Computed values

Q: What does r2SCAN+rVV10 give for amorphous Lu2O3 (remark: a learned potential made the glass; this method failed its lab check; its conductivities tend to be low)?
A: The κAF at 300 K is 0.726 W m-1 K-1 and the thermal diffusivity coefficient at 300 K is 0.307 mm²/s.